First-principles data

| formula | case | theory | remark | passivation reaction energy (negative if exothermic) exchanging atoms with orthorhombic S8 (Fermi level at mid-gap of Si) [eV] | energy of passivation by H₂S with release of H₂ (exothermic if negative), Fermi level at mid-gap of silicon [eV] |
|---|---|---|---|---|---|
| dangling bond on a Si atom back-bonded to three Si atoms, with S added, near the interface between HfO₂ and Si(001) | in the silicon, 0.6 Å away from interface 1 with HfO₂, top (001) face | HSE06 | one site in one model; the site was built around H, so may be tight; a lower structure may be missing; the passivant also bonds to other atoms; the defect moves or rebonds away from this site; not checked against measurements | -1.05 | -0.62 |